{"formula": "pristine W(110)", "case": "reaction [C3H7O]* + Mo(CO)6 → [C3H7O]Mo(CO)5* + CO at a full inhibitor layer of isopropanol (bound by iPrOH → C3H7O* + ½ H2; 4.0 per nm²), less one molecule per cell,, 1.48 nm² cell, gas at 10 Pa", "xc": "transition-state theory on rev-vdW-DF2//r2SCAN+rVV10", "remark": "not checked against measurements; from a constrained structure, not a true saddle; the top may be a constrained point on the way into the layer; with estimated vibrations", "Arrhenius activation energy of the reaction from the adsorbed state at 250 °C [eV]": 0.83, "common logarithm of the forward reaction rate coefficient (per second, from the adsorbed state) at 250 °C": 5.5, "log10 of the probability of reaction per gas-surface collision at 250 °C": -11.3}
{"formula": "pristine Mo(110)", "case": "reaction C4H7O* + H2O → butanal + OH* at a full inhibitor layer of butanal (bound by butanal → C4H7O* + ½ H2; 5.9 per nm²), 1.54 nm² cell, gas at 10 Pa", "xc": "transition-state theory on rev-vdW-DF2//r2SCAN+rVV10", "remark": "r2SCAN+rVV10 missed its lab check on layers' densities and losses; a higher saddle may lie on the way; the reference surface relaxed to a lower form", "Arrhenius activation energy of the reaction from the adsorbed state at 250 °C [eV]": 0.44, "common logarithm of the forward reaction rate coefficient (per second, from the adsorbed state) at 250 °C": 6.5, "log10 of the rate constant of the reverse reaction in s⁻¹ at 250 °C": 3.9, "log10 of the probability of reaction per gas-surface collision at 250 °C": -8.7}
{"formula": "a-Si3N4 with 4.3 NH2/nm² and 4.3 NH/nm²", "case": "reaction [C2H2N3]* + Mo(CO)6 → [C2H2N3]Mo(CO)5* + CO at a full inhibitor layer of 1,2,4-triazole (bound by triazole + NH2* → C2H2N3* + NH3; 3.4 per nm²), less one molecule per cell,, 1.16 nm² cell, gas at 10 Pa", "xc": "transition-state theory on optB88-vdW//r2SCAN+rVV10", "remark": "not checked against measurements; its edge-sharing tetrahedra may be unusually reactive; one patch of a glass that a learned potential made; the slab has a lower form; with estimated vibrations", "Arrhenius activation energy of the reaction from the adsorbed state at 250 °C [eV]": 1.31, "common logarithm of the forward reaction rate coefficient (per second, from the adsorbed state) at 250 °C": 0.3, "log10 of the rate constant of the reverse reaction in s⁻¹ at 250 °C": 4.2, "activation energy from the local Arrhenius slope for gaseous product desorption at 250 °C [eV]": 0.26, "log10 of the desorption rate constant of the gaseous product in s⁻¹ at 250 °C": 11.9, "log10 of the probability of reaction per gas-surface collision at 250 °C": -8.8}
{"formula": "pristine Cu(111)", "case": "reaction Ru(tmm)(CO)3 → Ru(tmm)(CO)2* + CO* (Ru(tmm)(CO)3 = tricarbonyl(trimethylenemethane)ruthenium) at a full inhibitor layer of iodoethane (bound by EtI → C2H5* + I*; 2.7 per nm²), less one molecule per cell,, 1.48 nm² cell, gas at 10 Pa", "xc": "transition-state theory on r2SCAN+rVV10", "remark": "not checked against measurements; the inhibitors move aside, over an unknown barrier; with estimated vibrations", "Arrhenius activation energy of the reaction from the adsorbed state at 250 °C [eV]": 0.09, "lg(A/s⁻¹) for the forward reaction of the adsorbed reactant, T = 250 °C": 13.0, "common logarithm of the forward reaction rate coefficient (per second, from the adsorbed state) at 250 °C": 12.1, "log10 of the rate constant of the reverse reaction in s⁻¹ at 250 °C": 8.2, "log10 of the site-normalised forward rate (s⁻¹) at 250 °C, reverse step neglected": 4.1}
{"formula": "amorphous SiO2 with 4.1 OH per 100 Å² of surface", "case": "reaction O-H* + MoF6 → O-MoF5* + HF at a full inhibitor layer of (dimethylamino)trimethylsilane (bound by SiMe3(NMe2) + H* → SiC3H9* + C2H7N; 2.8 per nm²), less one molecule per cell,, 1.45 nm² cell, gas at 10 Pa", "xc": "transition-state theory on rev-vdW-DF2//r2SCAN+rVV10", "remark": "not checked against measurements; one patch of a glass that a learned potential made; the slab has a lower form; with estimated vibrations", "Arrhenius activation energy of the reaction from the adsorbed state at 400 °C [eV]": 0.98, "common logarithm of the forward reaction rate coefficient (per second, from the adsorbed state) at 400 °C": 3.9, "log10 of the rate constant of the reverse reaction in s⁻¹ at 400 °C": 6.9, "log10 of the probability of reaction per gas-surface collision at 400 °C": -10.1}
{"formula": "amorphous HfO2 with 6.7 OH per 100 Å² of surface", "case": "reaction O-H* + Hf(OtBu)4 → O-Hf(OtBu)3* + tBuOH (Hf(OtBu)4 = tetrakis(tert-butoxo)hafnium) at a full inhibitor layer of bis(dimethylamino)dimethylsilane (bound by SiMe2(NMe2)2 + H* → SiC4H12N* + C2H7N; 1.7 per nm²), less one molecule per cell,, 1.19 nm² cell, gas at 10 Pa", "xc": "transition-state theory on rev-vdW-DF2//r2SCAN+rVV10", "remark": "not checked against measurements; crowded by its periodic images; one patch of a glass that a learned potential made; with estimated vibrations", "Arrhenius activation energy of the reaction from the adsorbed state at 250 °C [eV]": 0.45, "common logarithm of the forward reaction rate coefficient (per second, from the adsorbed state) at 250 °C": 5.2}
{"formula": "amorphous Al2O3 with 7.2 OH per 100 Å² of surface", "case": "reaction [C6H6N]* + MoCl5 → Cl* + [C6H6N]MoCl4 at a full inhibitor layer of aniline (bound by aniline + OH* → C6H6N* + H2O; 4.5 per nm²), 1.11 nm² cell, gas at 10 Pa", "xc": "transition-state theory on HSE06-D3(BJ)//r2SCAN+rVV10", "remark": "not checked against measurements; a higher saddle may lie on the way; from a constrained structure, not a true saddle; its electronic state is in doubt; one patch of a glass that a learned potential made; the constraint may raise the top; the slab has a lower form; with estimated vibrations", "Arrhenius activation energy of the reaction from the adsorbed state at 400 °C [eV]": 2.30, "common logarithm of the forward reaction rate coefficient (per second, from the adsorbed state) at 400 °C": -6.9}
{"formula": "clean TiN(100) surface", "case": "reaction RuCp2 → C10H9Ru* + H* (by C-H scission, with the H going to the surface's N; RuCp2 = bis(cyclopentadienyl)ruthenium) at a full inhibitor layer of acetylacetone (enol) (bound by Hacac → C5H7O2* + ½ H2; 3.4 per nm²), 1.78 nm² cell, gas at 10 Pa", "xc": "transition-state theory on rev-vdW-DF2//r2SCAN+rVV10", "remark": "not checked against measurements; from a constrained structure, not a true saddle; with estimated vibrations", "Arrhenius activation energy of the reaction from the adsorbed state at 250 °C [eV]": 5.55, "common logarithm of the forward reaction rate coefficient (per second, from the adsorbed state) at 250 °C": -40.7, "log10 of the probability of reaction per gas-surface collision at 250 °C": -53.2}
{"formula": "bare Ru(0001)", "case": "reaction Ru(EtCp)2 → C14H17Ru* + H* (by C-H scission; Ru(EtCp)2 = bis(ethylcyclopentadienyl)ruthenium) at a full inhibitor layer of ethanol (bound by EtOH → C2H5O* + ½ H2; 5.7 per nm²), 1.57 nm² cell, gas at 10 Pa", "xc": "transition-state theory on optB88-vdW//r2SCAN+rVV10", "remark": "not checked against measurements; the inhibitors move aside, over an unknown barrier; with estimated vibrations", "Arrhenius activation energy of the reaction from the adsorbed state at 250 °C [eV]": 1.37, "common logarithm of the forward reaction rate coefficient (per second, from the adsorbed state) at 250 °C": -0.3, "log10 of the rate constant of the reverse reaction in s⁻¹ at 250 °C": 5.6, "log10 of the probability of reaction per gas-surface collision at 250 °C": -11.4}
{"formula": "Cu2O(100) surface bearing 5.6 bridging OH groups per nm², representing the native oxide of copper", "case": "reaction [C2H5O]* + Ru(tmm)(CO)3 → [C2H5O]Ru(tmm)(CO)2* + CO (Ru(tmm)(CO)3 = tricarbonyl(trimethylenemethane)ruthenium) at a full inhibitor layer of ethanol (bound by EtOH + OH* → C2H5O* + H2O; 5.6 per nm²), 1.43 nm² cell, gas at 10 Pa", "xc": "transition-state theory on r2SCAN+rVV10", "remark": "not checked against measurements; from a constrained structure, not a true saddle; with estimated vibrations", "Arrhenius activation energy of the reaction from the adsorbed state at 250 °C [eV]": 3.79, "lg(A/s⁻¹) for the forward reaction of the adsorbed reactant, T = 250 °C": 12.9, "common logarithm of the forward reaction rate coefficient (per second, from the adsorbed state) at 250 °C": -23.6, "log10 of the probability of reaction per gas-surface collision at 250 °C": -38.4}
{"formula": "amorphous TiO2 with 4.1 OH per 100 Å² of surface", "case": "reaction O-H* + Si(nPr)(OMe)3 → O-Si(nPr)(OMe)2* + MeOH (Si(nPr)(OMe)3 = trimethoxy(propyl)silane), 1.46 nm² cell, gas at 10 Pa", "xc": "transition-state theory on rev-vdW-DF2//r2SCAN+rVV10", "remark": "this method missed its lab check on sticking probabilities; one patch of a glass that a learned potential made; the saddle covers only part of the step; the saddle may be that of another motion; with estimated vibrations", "Arrhenius activation energy of the reaction from the adsorbed state at 250 °C [eV]": 0.64, "common logarithm of the forward reaction rate coefficient (per second, from the adsorbed state) at 250 °C": 4.6, "log10 of the rate constant of the reverse reaction in s⁻¹ at 250 °C": 12.4, "log10 of the probability of reaction per gas-surface collision at 250 °C": -5.6}
{"formula": "pristine Co(0001)", "case": "reaction Ta(NMe2)5 → C10H29N5Ta* + H* (by C-H scission; Ta(NMe2)5 = pentakis(dimethylamido)tantalum), 0.84 nm² cell, gas at 10 Pa", "xc": "transition-state theory on r2SCAN+rVV10", "remark": "this method missed its lab check on sticking probabilities; crowded by its periodic images", "Arrhenius activation energy of the reaction from the adsorbed state at 250 °C [eV]": 0.28, "lg(A/s⁻¹) for the forward reaction of the adsorbed reactant, T = 250 °C": 12.6, "common logarithm of the forward reaction rate coefficient (per second, from the adsorbed state) at 250 °C": 9.9, "log10 of the rate constant of the reverse reaction in s⁻¹ at 250 °C": 5.4, "log10 of the probability of reaction per gas-surface collision at 250 °C": 0.0}
{"formula": "amorphous Ta2O5 with 4.7 OH per 100 Å² of surface", "case": "reaction O-H* + Ru(EtCp)2 → O-Ru(EtCp)* + EtCpH (Ru(EtCp)2 = bis(ethylcyclopentadienyl)ruthenium) at a full inhibitor layer of trimethoxy(propyl)silane (bound by Si(nPr)(OMe)3 + H* → SiC5H13O2* + CH4O; 1.6 per nm²), less one molecule per cell,, 1.27 nm² cell, gas at 10 Pa", "xc": "transition-state theory on ωB97M-V//r2SCAN+rVV10", "remark": "not checked against measurements; from a constrained structure, not a true saddle; one patch of a glass that a learned potential made; the slab has a lower form; with estimated vibrations", "Arrhenius activation energy of the reaction from the adsorbed state at 250 °C [eV]": 1.11, "common logarithm of the forward reaction rate coefficient (per second, from the adsorbed state) at 250 °C": 1.3, "log10 of the rate constant of the reverse reaction in s⁻¹ at 250 °C": 10.3, "log10 of the site-normalised forward rate (s⁻¹) at 250 °C, reverse step neglected": -2.3}
{"formula": "(110) face of silicon in which every outermost atom carries one hydrogen atom", "case": "reaction Si-H* + BuSH → Si-SBu* + H2 (BuSH = butanethiol), 1.25 nm² cell, gas at 10 Pa", "xc": "transition-state theory on optB88-vdW//r2SCAN+rVV10", "remark": "r2SCAN+rVV10 missed its lab check on sticking probabilities; with estimated vibrations", "Arrhenius activation energy of the reaction from the adsorbed state at 250 °C [eV]": 1.71, "common logarithm of the forward reaction rate coefficient (per second, from the adsorbed state) at 250 °C": -4.6, "log10 of the rate constant of the reverse reaction in s⁻¹ at 250 °C": -7.3, "log10 of the probability of reaction per gas-surface collision at 250 °C": -17.1}
{"formula": "hydroxylated monoclinic ZrO2(-111) with 4.5 bridging OH nm⁻²", "case": "reaction O-H* + HfCl4 → O-HfCl3* + HCl at a full inhibitor layer of (dimethylamino)trimethylsilane (bound by SiMe3(NMe2) + H* → SiC3H9* + C2H7N; 3.0 per nm²), less one molecule per cell,, 1.33 nm² cell, gas at 10 Pa", "xc": "transition-state theory on optB88-vdW//r2SCAN+rVV10", "remark": "not checked against measurements; with estimated vibrations", "Arrhenius activation energy of the reaction from the adsorbed state at 250 °C [eV]": 0.56, "common logarithm of the forward reaction rate coefficient (per second, from the adsorbed state) at 250 °C": 7.7, "log10 of the rate constant of the reverse reaction in s⁻¹ at 250 °C": 7.6, "activation energy from the local Arrhenius slope for gaseous product desorption at 250 °C [eV]": 0.26, "log10 of the desorption rate constant of the gaseous product in s⁻¹ at 250 °C": 12.7, "log10 of the probability of reaction per gas-surface collision at 250 °C": 0.0}
{"formula": "bare C54-TiSi2(001)", "case": "reaction HfCl4 → HfCl3* + Cl* at a full inhibitor layer of bis(dimethylamino)dimethylsilane (bound by SiMe2(NMe2)2 → SiC4H12N* + C2H6N*; 1.3 per nm²), 1.57 nm² cell, gas at 10 Pa", "xc": "transition-state theory on rev-vdW-DF2//r2SCAN+rVV10", "remark": "not checked against measurements; from a constrained structure, not a true saddle; other bonds change too; the rate leaves out the wait in a deeper state, so may be far too fast; the slab has a lower form; the top may be a constrained point on the way into the layer; with estimated vibrations", "Arrhenius activation energy of the reaction from the adsorbed state at 250 °C [eV]": 0.20, "common logarithm of the forward reaction rate coefficient (per second, from the adsorbed state) at 250 °C": 11.6, "log10 of the rate constant of the reverse reaction in s⁻¹ at 250 °C": -12.9, "log10 of the probability of reaction per gas-surface collision at 250 °C": -4.1}